{"compound": "β-Si3N4(0001) with 6.0 OH and 6.0 NH per nm²", "system": "ordered monolayer of the silanetriol C11H26O3Si (O-H* + R-Si(OH)3 → O-Si(OH)2R* + H2O, R = undecyl), 4 molecules per nm², 2 per cell", "method": "rev-vdW-DF2", "remark": "this kind of calculation missed its lab check; such changes were mostly too negative; the silanes aren't cross-linked", "Φ_coated − Φ_uncoated (step in E_vac at zero band bending) [eV]": -1.65}
{"compound": "bare Co(0001)", "system": "ordered monolayer of the sulfonic acid C18H38O3S (R-SO3H → RSO3* + ½ H2, R = octadecyl), 3.17 molecules per nm², 1 per cell", "method": "r2SCAN+rVV10 on rev-vdW-DF2 geometries", "remark": "this kind of calculation missed its lab check; such changes were mostly too negative", "work function change upon coating [eV]": -0.19}
{"compound": "bare monoclinic WO3(001)", "system": "ordered monolayer of the sulfonic acid C10H5F17O3S (R-SO3H → RSO3* + H*, R = 1H,1H,2H,2H-perfluorodecyl, H* on a surface anion), 3.69 molecules per nm², 2 per cell", "method": "optB88-vdW on rev-vdW-DF2 geometries", "remark": "this kind of calculation missed its lab check; such changes were mostly too negative; protons moved, so the layer isn't quite the equation's product", "Φ_coated − Φ_uncoated (step in E_vac at zero band bending) [eV]": 0.13}
{"compound": "bare W(110)", "system": "ordered monolayer of the carboxylic acid C12H24O2 (R-COOH → RCOO* + ½ H2, R = undecyl), 3.54 molecules per nm², 1 per cell", "method": "BEEF-vdW on rev-vdW-DF2 geometries", "remark": "this kind of calculation missed its lab check; such changes were mostly too negative; a carboxylate has bent over, and binds through its carbon too", "work function change upon coating [eV]": -0.95}
{"compound": "pristine (100) facet of Cu", "system": "ordered monolayer of the thiol C10H5F17S (R-SH → RS* + ½ H2, R = 1H,1H,2H,2H-perfluorodecyl), 3.16 molecules per nm², 1 per cell", "method": "r2SCAN+rVV10 on rev-vdW-DF2 geometries", "remark": "this kind of calculation missed its lab check; without the metal adatoms that real thiolates bind; such changes were mostly too negative", "work function change upon coating [eV]": 0.14}
{"compound": "unmodified TiN (100) surface", "system": "ordered monolayer of the sulfonic acid C12H26O3S (R-SO3H → RSO3* + ½ H2, R = dodecyl), 4.48 molecules per nm², 2 per cell", "method": "r2SCAN+rVV10 on rev-vdW-DF2 geometries", "remark": "this kind of calculation missed its lab check; such changes were mostly too negative", "work function change upon coating [eV]": 0.91}
{"compound": "bare monoclinic HfO2(-111)", "system": "ordered monolayer of the phosphonic acid C18H39O3P (R-PO(OH)2 → RPO3H* + H*, R = octadecyl, H* on a surface anion), 2.29 molecules per nm², 1 per cell", "method": "rev-vdW-DF2", "remark": "this kind of calculation missed its lab check; such changes were mostly too negative; protons moved, so the layer isn't quite the equation's product", "Φ_coated − Φ_uncoated (step in E_vac at zero band bending) [eV]": -1.28}
{"compound": "bare Ta(110)", "system": "ordered monolayer of the thiol C6H6S (R-SH → RS* + ½ H2, R = phenyl), 3.72 molecules per nm², 2 per cell", "method": "r2SCAN+rVV10 on rev-vdW-DF2 geometries", "remark": "this kind of calculation missed its lab check; such changes were mostly too negative; a packing with broken molecules is lower, so the layer may not last", "work function change upon coating [eV]": -2.05}
{"compound": "pristine (111) facet of Ag", "system": "ordered monolayer of the thiol C8H18S (R-SH → RS* + ½ H2, R = octyl), 3.97 molecules per nm², 2 per cell", "method": "optB88-vdW on rev-vdW-DF2 geometries", "remark": "this kind of calculation missed its lab check; without the metal adatoms that real thiolates bind; such changes were mostly too negative; noisy by about 0.05 eV", "work function change upon coating [eV]": -0.72}
{"compound": "pristine (0001) facet of Ru", "system": "ordered monolayer of the phosphonic acid C2H7O3P (R-PO(OH)2 → RPO3H* + ½ H2, R = ethyl), 4.54 molecules per nm², 2 per cell", "method": "rev-vdW-DF2", "remark": "this kind of calculation missed its lab check; such changes were mostly too negative", "work function change upon coating [eV]": -2.75}
{"compound": "bare monoclinic ZrO2(-111)", "system": "ordered monolayer of the thiol C12H10S (R-SH → RS* + H*, R = biphenyl-4-yl, H* on a surface anion), 2.25 molecules per nm², 1 per cell", "method": "rev-vdW-DF2", "remark": "this kind of calculation missed its lab check; such changes were mostly too negative", "Φ_coated − Φ_uncoated (step in E_vac at zero band bending) [eV]": -0.53}
{"compound": "bare Mo(110)", "system": "ordered monolayer of the alkyne C12H5F17 (R-C≡CH → RCC* + ½ H2, R = 1H,1H,2H,2H-perfluorodecyl), 2.38 molecules per nm², 1 per cell", "method": "BEEF-vdW on rev-vdW-DF2 geometries", "remark": "this kind of calculation missed its lab check; such changes were mostly too negative", "work function change upon coating [eV]": 0.13}
{"compound": "unmodified Cu2O (111) surface", "system": "ordered monolayer of the carboxylic acid C5H10O2 (R-COOH → RCOO* + H*, R = butyl, H* on a surface anion), 4.84 molecules per nm², 3 per cell", "method": "r2SCAN+rVV10 on rev-vdW-DF2 geometries", "remark": "this kind of calculation missed its lab check; such changes were mostly too negative; a non-stoichiometric surface may be more stable; not every molecule is bonded to the surface; protons moved, so the layer isn't quite the equation's product; includes a rearrangement of the surface", "Φ_coated − Φ_uncoated (step in E_vac at zero band bending) [eV]": -1.24}
{"compound": "clean alpha-Al2O3 (0001)", "system": "ordered monolayer of the thiol C2H6S (R-SH → RS* + H*, R = ethyl, H* on a surface anion), 3.41 molecules per nm², 2 per cell", "method": "BEEF-vdW on rev-vdW-DF2 geometries", "remark": "this kind of calculation missed its lab check; such changes were mostly too negative", "Φ_coated − Φ_uncoated (step in E_vac at zero band bending) [eV]": 1.21}
{"compound": "pristine (111) facet of Pt", "system": "ordered monolayer of the thiol C11H24S (R-SH → RS* + ½ H2, R = undecyl), 4.28 molecules per nm², 2 per cell", "method": "rev-vdW-DF2", "remark": "this kind of calculation missed its lab check; such changes were mostly too negative", "work function change upon coating [eV]": -2.28}
{"compound": "α-SiO2(0001) (quartz) bearing 9.7 geminal Si-OH groups per nm²", "system": "ordered monolayer of the aminosilane C16H34F3NSi (O-H* + R-SiMe2(NMe2) → O-SiMe2R* + HNMe2, R = 12,12,12-trifluorododecyl), 3.25 molecules per nm², 2 per cell", "method": "BEEF-vdW on rev-vdW-DF2 geometries", "remark": "this kind of calculation missed its lab check; such changes were mostly too negative", "Φ_coated − Φ_uncoated (step in E_vac at zero band bending) [eV]": 0.29}
{"compound": "pristine (111) facet of Au", "system": "ordered monolayer of the phosphonic acid C18H39O3P (R-PO(OH)2 → RPO3H* + ½ H2, R = octadecyl), 3.92 molecules per nm², 2 per cell", "method": "r2SCAN+rVV10 on rev-vdW-DF2 geometries", "remark": "this kind of calculation missed its lab check; such changes were mostly too negative; without the herringbone reconstruction", "work function change upon coating [eV]": -0.70}
{"compound": "H–Si(100)-2×1 (two H per dimer, one on each Si)", "system": "ordered monolayer of the alkene C12H7F17 (Si-H* + R-CH=CH2 → Si-CH2CH2R*, R = 1H,1H,2H,2H-perfluorodecyl), 2.26 molecules per nm², 2 per cell", "method": "optB88-vdW on rev-vdW-DF2 geometries", "remark": "this kind of calculation missed its lab check; such changes were mostly too negative", "Φ_coated − Φ_uncoated (step in E_vac at zero band bending) [eV]": -0.07}
{"compound": "H–Ge(100)-2×1 (two H per dimer, one on each Ge)", "system": "ordered monolayer of the alkyne C14H26 (Ge-H* + R-C≡CH → Ge-CH=CHR*, R = dodecyl), 3.13 molecules per nm², 1 per cell", "method": "rev-vdW-DF2", "remark": "this kind of calculation missed its lab check; such changes were mostly too negative", "Φ_coated − Φ_uncoated (step in E_vac at zero band bending) [eV]": -0.78}
{"compound": "4H-SiC(0001), with one OH on each top Si atom", "system": "ordered monolayer of the aminosilane C22H49NSi (O-H* + R-SiMe2(NMe2) → O-SiMe2R* + HNMe2, R = octadecyl), 3.05 molecules per nm², 1 per cell", "method": "rev-vdW-DF2", "remark": "this kind of calculation missed its lab check; on the hexagonally stacked one of this polytype's two terraces; such changes were mostly too negative", "Φ_coated − Φ_uncoated (step in E_vac at zero band bending) [eV]": -0.45}
{"compound": "bare rutile TiO2(110)", "system": "ordered monolayer of the thiol C4H10S (R-SH → RS* + H*, R = butyl, H* on a surface anion), 2.61 molecules per nm², 1 per cell", "method": "BEEF-vdW on rev-vdW-DF2 geometries", "remark": "this kind of calculation missed its lab check; sensitive to the slab's thickness; such changes were mostly too negative", "Φ_coated − Φ_uncoated (step in E_vac at zero band bending) [eV]": -0.64}